{"formula": "Cu5Te2Se2", "sg": "C2/m", "xc": "r2SCAN", "colour CIELAB (L*)": 56, "colour CIELAB (a*)": 18, "colour CIELAB (b*)": 1, "colour CIELAB (C*)": 18}
{"formula": "MgSc3S4", "sg": "I4/mmm", "xc": "r2SCAN", "colour CIELAB (L*)": 74, "colour CIELAB (a*)": 3, "colour CIELAB (b*)": 65, "colour CIELAB (C*)": 66}
{"formula": "Sr3Zn4Si4", "sg": "Immm", "xc": "r2SCAN", "colour CIELAB (L*)": 73, "colour CIELAB (a*)": -3, "colour CIELAB (b*)": -7, "colour CIELAB (C*)": 8}
{"formula": "ScPd3Sn2", "sg": "Cmmm", "xc": "r2SCAN", "colour CIELAB (L*)": 77, "colour CIELAB (a*)": 1, "colour CIELAB (b*)": 6, "colour CIELAB (C*)": 6}